DFT results

According to r²SCAN, Hf2TiPtN in P4/mmm has an intraband plasma frequency of 3.18 eV, a r.m.s. Fermi speed of 4.13 ×10⁵ m/s, a bulk resistivity × electron mean free path of 24.0 ×10⁻¹⁶ Ω m², a ħω_p,min of 3.18 eV, a Drude plasma energy (maximum over directions) of 3.19 eV and a ρλ product along the best axis of 23.3 ×10⁻¹⁶ Ω m². According to r²SCAN, Cu<sub>15</sub>Pd<sub>2</sub>Y<sub>2</sub> in R-3m has an intraband plasma frequency of 4.35 eV, a r.m.s. Fermi speed of 5.54 ×10⁵ m/s, a bulk resistivity × electron mean free path of 15.3 ×10⁻¹⁶ Ω m², a ħω_p,min of 4.15 eV, a Drude plasma energy (maximum over directions) of 4.73 eV and a ρλ product along the best axis of 13.6 ×10⁻¹⁶ Ω m². According to r²SCAN, Sn<sub>2</sub>Ga<sub>3</sub>PtCa<sub>3</sub> in P-62m has an intraband plasma frequency of 3.43 eV, a r.m.s. Fermi speed of 6.45 ×10⁵ m/s, a bulk resistivity × electron mean free path of 28.2 ×10⁻¹⁶ Ω m², a ħω_p,min of 3.06 eV, a Drude plasma energy (maximum over directions) of 3.60 eV and a ρλ product along the best axis of 26.5 ×10⁻¹⁶ Ω m². At the r²SCAN level, Zn<sub>4</sub>Ag<sub>4</sub>Mg<sub>3</sub> in I4/mmm shows an intraband plasma frequency of 7.53 eV, a r.m.s. Fermi speed of 12.2 ×10⁵ m/s, a bulk resistivity × electron mean free path of 11.0 ×10⁻¹⁶ Ω m², a ħω_p,min of 6.99 eV, a Drude plasma energy (maximum over directions) of 7.79 eV and a ρλ product along the best axis of 10.2 ×10⁻¹⁶ Ω m². According to r²SCAN, Co<sub>2</sub>MgGe in Fm-3m has an intraband plasma frequency of 4.02 eV, a r.m.s. Fermi speed of 6.02 ×10⁵ m/s and a bulk resistivity × electron mean free path of 18.8 ×10⁻¹⁶ Ω m². According to r²SCAN, La<sub>7</sub>Ca in Fm-3m has an intraband plasma frequency of 2.56 eV, a r.m.s. Fermi speed of 3.12 ×10⁵ m/s and a bulk resistivity × electron mean free path of 25.5 ×10⁻¹⁶ Ω m². According to r²SCAN, Al<sub>6</sub>Hf<sub>2</sub>Sc in P6/mmm has an intraband plasma frequency of 4.43 eV, a r.m.s. Fermi speed of 6.31 ×10⁵ m/s, a bulk resistivity × electron mean free path of 16.2 ×10⁻¹⁶ Ω m², a ħω_p,min of 2.86 eV, a Drude plasma energy (maximum over directions) of 6.53 eV and a ρλ product along the best axis of 7.88 ×10⁻¹⁶ Ω m². At the r²SCAN level, Ca2IrPdSn4 in Amm2 shows an intraband plasma frequency of 4.19 eV, a r.m.s. Fermi speed of 6.46 ×10⁵ m/s, a bulk resistivity × electron mean free path of 19.1 ×10⁻¹⁶ Ω m², a ħω_p,min of 3.79 eV, a Drude plasma energy (maximum over directions) of 4.38 eV and a ρλ product along the best axis of 16.7 ×10⁻¹⁶ Ω m². According to r²SCAN, PtFe<sub>3</sub> in Fm-3m has an intraband plasma frequency of 6.25 eV, a r.m.s. Fermi speed of 5.70 ×10⁵ m/s, a bulk resistivity × electron mean free path of 9.96 ×10⁻¹⁶ Ω m² and a spin polarisation of the current of 77 %. According to r²SCAN, RhNiTi<sub>4</sub> in P4/mmm has an intraband plasma frequency of 3.82 eV, a r.m.s. Fermi speed of 3.70 ×10⁵ m/s, a bulk resistivity × electron mean free path of 12.9 ×10⁻¹⁶ Ω m², a ħω_p,min of 2.87 eV, a Drude plasma energy (maximum over directions) of 4.22 eV and a ρλ product along the best axis of 10.7 ×10⁻¹⁶ Ω m². At the r²SCAN level, In<sub>3</sub>Ca<sub>5</sub> in P-62m shows an intraband plasma frequency of 2.91 eV, a r.m.s. Fermi speed of 6.25 ×10⁵ m/s, a bulk resistivity × electron mean free path of 40.6 ×10⁻¹⁶ Ω m², a ħω_p,min of 1.64 eV, a Drude plasma energy (maximum over directions) of 4.47 eV and a ρλ product along the best axis of 18.6 ×10⁻¹⁶ Ω m². At the r²SCAN+rVV10 level, Ba<sub>4</sub>SbBr<sub>3</sub> in P2/c shows an intraband plasma frequency of 2.93 eV, a r.m.s. Fermi speed of 5.16 ×10⁵ m/s, a bulk resistivity × electron mean free path of 30.9 ×10⁻¹⁶ Ω m², a ħω_p,min of 2.55 eV, a Drude plasma energy (maximum over directions) of 3.31 eV and a ρλ product along the best axis of 25.3 ×10⁻¹⁶ Ω m². According to r²SCAN, Ti2FeAl3 in P63/mmc has an intraband plasma frequency of 2.32 eV, a r.m.s. Fermi speed of 2.09 ×10⁵ m/s, a bulk resistivity × electron mean free path of 20.5 ×10⁻¹⁶ Ω m², a ħω_p,min of 1.75 eV, a Drude plasma energy (maximum over directions) of 3.16 eV and a ρλ product along the best axis of 11.3 ×10⁻¹⁶ Ω m². At the r²SCAN level, Sn<sub>3</sub>InIr<sub>2</sub>Sr<sub>2</sub> in Cm shows an intraband plasma frequency of 3.92 eV, a r.m.s. Fermi speed of 5.66 ×10⁵ m/s, a bulk resistivity × electron mean free path of 19.1 ×10⁻¹⁶ Ω m², a ħω_p,min of 3.18 eV, a Drude plasma energy (maximum over directions) of 4.82 eV and a ρλ product along the best axis of 13.4 ×10⁻¹⁶ Ω m². At the r²SCAN level, AmSeS in P2<sub>1</sub>/c shows an intraband plasma frequency of 3.21 eV, a r.m.s. Fermi speed of 2.83 ×10⁵ m/s, a bulk resistivity × electron mean free path of 22.5 ×10⁻¹⁶ Ω m², a ħω_p,min of 1.41 eV, a Drude plasma energy (maximum over directions) of 4.03 eV and a ρλ product along the best axis of 19.0 ×10⁻¹⁶ Ω m². According to r²SCAN, Zn<sub>4</sub>ZrMg<sub>2</sub> in Immm has an intraband plasma frequency of 4.57 eV, a r.m.s. Fermi speed of 5.66 ×10⁵ m/s, a bulk resistivity × electron mean free path of 14.6 ×10⁻¹⁶ Ω m², a ħω_p,min of 3.53 eV, a Drude plasma energy (maximum over directions) of 5.69 eV and a ρλ product along the best axis of 9.95 ×10⁻¹⁶ Ω m². At the r²SCAN+rVV10 level, RuLaCa<sub>2</sub> in Cmcm shows an intraband plasma frequency of 2.69 eV, a r.m.s. Fermi speed of 3.57 ×10⁵ m/s, a bulk resistivity × electron mean free path of 26.5 ×10⁻¹⁶ Ω m², a ħω_p,min of 2.40 eV, a Drude plasma energy (maximum over directions) of 2.92 eV and a ρλ product along the best axis of 21.4 ×10⁻¹⁶ Ω m². At the r²SCAN level, Nb<sub>3</sub>SiB in Cmcm shows an intraband plasma frequency of 2.92 eV, a r.m.s. Fermi speed of 4.02 ×10⁵ m/s, a bulk resistivity × electron mean free path of 25.0 ×10⁻¹⁶ Ω m², a ħω_p,min of 2.77 eV, a Drude plasma energy (maximum over directions) of 2.99 eV and a ρλ product along the best axis of 24.0 ×10⁻¹⁶ Ω m². At the r²SCAN level, Zr2RuIn in P2/m shows an intraband plasma frequency of 3.35 eV, a r.m.s. Fermi speed of 3.59 ×10⁵ m/s, a bulk resistivity × electron mean free path of 16.8 ×10⁻¹⁶ Ω m², a ħω_p,min of 2.77 eV, a Drude plasma energy (maximum over directions) of 3.89 eV and a ρλ product along the best axis of 13.6 ×10⁻¹⁶ Ω m². According to r²SCAN+rVV10, Co<sub>2</sub>TeSe<sub>3</sub> in C2/m has an intraband plasma frequency of 3.39 eV, a r.m.s. Fermi speed of 4.24 ×10⁵ m/s, a bulk resistivity × electron mean free path of 19.4 ×10⁻¹⁶ Ω m², a ħω_p,min of 2.33 eV, a Drude plasma energy (maximum over directions) of 4.32 eV and a ρλ product along the best axis of 11.6 ×10⁻¹⁶ Ω m². At the r²SCAN level, CoMg<sub>2</sub>BaH<sub>8</sub> in P-3m1 shows an intraband plasma frequency of 2.75 eV, a r.m.s. Fermi speed of 4.59 ×10⁵ m/s, a bulk resistivity × electron mean free path of 30.1 ×10⁻¹⁶ Ω m², a ħω_p,min of 2.73 eV, a Drude plasma energy (maximum over directions) of 2.77 eV and a ρλ product along the best axis of 30.1 ×10⁻¹⁶ Ω m². According to r²SCAN, LiC6 in P6/mmm has an intraband plasma frequency of 5.89 eV, a r.m.s. Fermi speed of 8.58 ×10⁵ m/s, a bulk resistivity × electron mean free path of 12.7 ×10⁻¹⁶ Ω m², a ħω_p,min of 2.79 eV, a Drude plasma energy (maximum over directions) of 6.94 eV and a ρλ product along the best axis of 9.47 ×10⁻¹⁶ Ω m². In the lab, it shows a plasma energy of 5.5 eV (in the basal plane, optical reflectance). According to r²SCAN, Sc<sub>3</sub>CSeF in P2<sub>1</sub>/m has an intraband plasma frequency of 2.52 eV, a r.m.s. Fermi speed of 2.85 ×10⁵ m/s, a bulk resistivity × electron mean free path of 23.5 ×10⁻¹⁶ Ω m², a ħω_p,min of 1.38 eV, a Drude plasma energy (maximum over directions) of 3.51 eV and a ρλ product along the best axis of 12.6 ×10⁻¹⁶ Ω m². According to r²SCAN, Ga<sub>2</sub>Rh<sub>4</sub>MgSc in P4/mmm has an intraband plasma frequency of 4.06 eV, a r.m.s. Fermi speed of 6.40 ×10⁵ m/s, a bulk resistivity × electron mean free path of 20.5 ×10⁻¹⁶ Ω m², a ħω_p,min of 4.03 eV, a Drude plasma energy (maximum over directions) of 4.12 eV and a ρλ product along the best axis of 19.8 ×10⁻¹⁶ Ω m².